First-principles data

1. ordered Cr3Sn0.5Si0.5 (R-3, No. 148): HSEsol mean density of states in a window of roughly ±0.4 eV centred on E_F 0.616 states/eV per atom
2. calcium iridium gallium oxide Ca2IrGaO6 (C2/m, No. 12), biaxially strained by +0.75% in the (010) plane: GAM net magnetization 0.20 μB per atom
3. CH3SiNO (Pnma), +2% biaxial strain in the (001) plane: rVV10 mean atomic volume 12.5 Å3/atom
4. Li-Y-Cu compound LiYCu4 (F-43m, No. 216): r²SCAN calculated E_gap 0.00 eV
5. Ge4Sb2S7 (R-3m, No. 166), -2% uniaxial deformation along [1-100]: rev-vdW-DF2 calculated lowest direct bandgap 0.340 eV
6. cesium tin bromide CsSnBr3 (P4/mbm, No. 127): revM11 calculated E_gap 5.67 eV
7. Ga3PAs2 (C2/m), C2/m order with 56% unlike pairs: GGA-PBEsol mean density of states in a window of roughly ±0.4 eV centred on E_F 0.467 states/eV per atom
8. ordered Zn0.6Cd0.2Hg0.2Se0.2Te0.8 (Pm, No. 6): SevenNet-l3i5 (machine-learned potential) mean atomic volume 31.1 Å3/atom